Computed values

r²SCAN gives hcp Gd (remark: doubtful) a D(E) averaged from about 0.2 eV below to about 0.2 eV above EF of 0.592 states/eV per atom and a spin polarization near the Fermi level of 12.25 %.
GGA-PBEsol gives Fe2CoNi in Pmmm, no. 47 (remark: doubtful) a D(E) averaged from about 0.2 eV below to about 0.2 eV above EF of 1.072 states/eV per atom and a spin polarization near the Fermi level of -38.46 %.